First-principles data

Formula  Space group  System  Theory  HSE06+G0W0 band gap with spin-orbit coupling [eV]  Splitting between majority- and minority-spin CBMs (HSE06-based G0W0, SOC included) [eV]  Energy of the lowest unoccupied d state above the CBM (G0W0 on HSE06, with SOC) [eV]
manganosite (manganous oxide)  -  start: HSE06  spin-polarised G0W0 from HSE06 (with PBE+U's spin-orbit coupling added)  3.64  0.00  2.06
orthorhombic VO (vanadium(II) oxide)  Pmmn  start: HSE06  spin-polarised G0W0 from HSE06 (with PBE+U's spin-orbit coupling added)  3.30  0.00  0.48